Simulation summary

DFT (PBEsol) run on ZrTi2Ni3Si3 (P3m1, no. 156) (remark: doubtful) finished: εs = 27
DFT (r2SCAN) run on ZnSnF6 (P312, no. 149) finished: εs = 6
DFT (r2SCAN) run on Na2PbHgCl6 (R3, no. 146), uniaxially strained by -0.75% along [1-100] finished: εs = 12
DFT (PBEsol) run on AuNCO (R-3, no. 148), under 4 GPa pressure finished: εs = 8
DFT (r2SCAN) run on Na3InI2Cl4 (P-1) finished: εs = 8
DFT (PBEsol) run on Lu2TaNbO8 (I-4, no. 82) finished: εs = 24
DFT (PBEsol) run on BaSc2S2Se2 (Cccm) finished: εs = 10
DFT (r2SCAN) run on ZnGa2S2Te2 (P1, no. 1) finished: εs = 11